Formula, Symmetry, Case, Theory, Remark, Mean distance to the nearest neighbour [Å], Distance between the film's outermost nuclei [Å], Shortest distance between two atoms [Å]
ordered Ta0.5Nb0.5C, "P4/mmm, No. 123", "(1 1 0)-oriented surface, thickness t = 6.7 Å", DFT (PBEsol), -, 2.149, 4.616, 2.071
Mo3TiN2, "Imm2, No. 44", "(0 1 0)-oriented surface, thickness t = 4.2 Å", DFT (PBEsol), -, 2.072, 2.552, 2.041
zinc-blende GdO, -, "(1 1 0)-oriented surface, thickness t = 7.6 Å", DFT (PBE), not the ground state, 2.216, 5.420, 2.170
GeSiO4, P-421m, "(100) surface, 6.5 Å film", DFT (PBE), -, 1.774, 6.267, 1.711